Computed values

DFT (r2SCAN) gives a N atom occupying an O lattice site in alpha-quartz SiO2 (defect charge +1, C1 point symmetry) an average distance between the defect N atom and 2 neighboring Si atoms of 1.789 Å and a total spin moment m_spin of 2 Bohr magnetons.